Calculated properties

trigonal Ca$_{3}$Ni$_{2}$Zn$_{2}$P$_{4}$ (space group P$\bar{3}$m1) was studied in r2SCAN, where its zinc electric field gradient (V$_{zz}$) equals 2.92 ×10²¹ V/m², its Zn quadrupolar asymmetry parameter η$_{Q}$ equals 0.00, its Zn quadrupolar coupling magnitude equals 8.61 MHz and its highest NQR transition frequency for Zn equals 2.58 MHz.
Within r²SCAN+rVV10, monoclinic FrInP$_{2}$S$_{7}$ (space group C2) is found to have a ΔE$_{hull}$ of 0.0 meV/atom, a density of 3.55 g/cm3 and a spin-orbit-corrected formation energy per atom of -0.665 eV per atom.